First-principles data

When ordered Cd0.5Zn0.5Se (P3m1) is calculated with r2SCAN, the lattice constant a is 4.154 Å, the lattice constant c is 6.890 Å, the density is 5.415 g/cm³, the mean distance to the nearest neighbour is 2.506 Å and the shortest distance between two atoms is 2.448 Å.

We ran vdW-DF-cx on a (001)-oriented surface of orthorhombic platinum monosilicide (Pnma) (11.9 Å thick layer) and found that its density of states within about 0.2 eV of the Fermi level is 0.282 states/eV per atom.

When ordered Mg0.5Cd0.5Te (P3m1) is calculated with RPBE+D3, the calculated band gap is 1.46 eV.

When a (100)-oriented surface of TiVO4 (Cmmm) (12.9 Å thick layer) is calculated with MACE-MPA-0 (machine-learned potential), the surface energy is 0.24 J/m2.

When a Ge dopant on a Si site (next to 3 Hf, 2 Si and 4 Ti) in ordered Hf0.5Ti0.5Si (Pmn21) (1/16 substitution) is calculated with r²SCAN+SOC, the density of states within about 0.4 eV of the Fermi level is 0.316 states/eV per atom.

When a (100)-oriented surface of PdSeS (Pca21) (11.4 Å thick layer) is calculated with HSE03, the work function is 5.44 eV.

We ran LDA on a neutral S-site vacancy in CuZnS2 (P-4m2) (cell size N_atoms = 32) and found that its density of states within about 0.4 eV of the Fermi level is 0.493 states/eV per atom.

When an O dopant on a N site in Ti3CN2 (P-3m1) (1/8 substitution) is calculated with PBEsol, the density of states within about 0.4 eV of the Fermi level is 0.385 states/eV per atom.

We ran rev-vdW-DF2 on a sheet of NbWS4 (Cm) (2 layers) and found that its work function is 6.11 eV.

We ran PBEsol on lanthanum metal (I4/mmm) and found that its density of states within about 0.4 eV of the Fermi level is 1.623 states/eV per atom.

We ran PET-MAD-S 1.6+D3(BJ) (machine-learned potential) on an isolated sheet of YLuCl6 (C2) (N = 2 layers) and found that its cleavage energy is 0.17 J/m2.

When a P dopant on a C site (next to 3 Hf and 3 Ti) in ordered Hf0.75Ti0.25C (R-3m) (1/16 substitution) is calculated with PBE, the lattice constant a is 3.272 Å, the lattice constant c is 31.90 Å, the mean distance from the doped site to its 6 nearest neighbours is 2.416 Å and the change in volume per atom is 2.628 %.

We ran LDA on a (100)-oriented surface of ordered In0.25Ga0.25Al0.5N (I-4) (4.5 Å thick layer) and found that its surface energy is 2.45 J/m2.

We ran r2SCAN on an isolated sheet of Bi5SbSe9 (remark: doubtful) and found that its ionization potential is 5.95 eV.

When ordered Si0.875Ge0.125 (P-43m) is calculated with AM05, the volume is 20.7 Å³/atom.

We ran PBEsol on a neutral Nb-site vacancy (site 2 of 2) in VNb2TaO8 (Cmm2) (cell size N_atoms = 24) and found that its density of states within about 0.4 eV of the Fermi level is 0.299 states/eV per atom, its spin polarisation near the Fermi level is 40.64 %, its net spin moment of the cell is 2.905 μB and its largest spin moment on one atom is 0.697 μB.

When ordered CdTe0.375Se0.625 (Cm) is calculated with HSE03 (remark: doubtful: it includes the strain energy of another functional's geometry), the energy of mixing from CdTe and CdSe in the P63mc structure is 11.30 meV/atom.

We ran PBEsol on a (11-20)-oriented surface of ZrMoN2 (P-6m2) (4.4 Å thick layer) and found that its surface energy is 2.47 J/m2.

We ran PBE+D3(BJ) on ordered Mg0.5Zn0.5Cl2 (C2/m) and found that its lattice constant a is 11.92 Å, its lattice constant b is 3.589 Å, its lattice constant c is 6.211 Å, its density is 2.938 g/cm³, its mean distance to the nearest neighbour is 2.480 Å and its mean distance from Zn to its 6 nearest neighbours is 2.476 Å.

When a (110)-oriented surface of SnPtS4 (Imma) (10.2 Å thick layer) is calculated with SCAN, the electron affinity is 5.24 eV.

When the (110) surface of Nb2RuPt (P4/mmm) (4.0 Å film) is calculated with PBEsol (remark: doubtful), the density of states within about 0.2 eV of the Fermi level is 1.088 states/eV per atom.

We ran PET-OMAD-S+D3(BJ) (machine-learned potential) on a sheet of Mo2S3Se (C2/m) (1 layer) and found that its cleavage energy is 0.87 J/m2.

We ran TPSS on TiSn3S4TeSe3 (Cm) (remark: doubtful: it includes the strain energy of another functional's geometry) and found that its formation energy is -0.55 eV/atom.

When a (001)-oriented surface of face-centered cubic platinum (13.9 Å thick layer) is calculated with MACE-MPA-0 (machine-learned potential), the surface energy is 2.04 J/m2. In the lab, Pt (Fm-3m) shows a mean surface energy of 2.28 J/m² (solid at melting point).